Simulation summary

tetragonal ordered Hf0.5Zr0.5O2 (I41/a, #88) by HSE06 hybrid DFT -> computed minimum direct band gap 6.030 eV